[PBEsol] Ba3SrFe2Se9 (space group P3m1, trigonal) (remark: not the ground state): formation energy = -1.01 eV per atom
[PBEsol] Sr4BiBr5 (space group C2/m, monoclinic): formation energy = -1.93 eV per atom
[revTPSS] NbWCo4 (space group F-43m, cubic) (remark: doubtful: it includes the strain energy of another functional's geometry): formation energy = -0.01 eV per atom
[rVV10] C18H4Cl4As4S4 (space group P-1, triclinic): formation energy = 0.11 eV per atom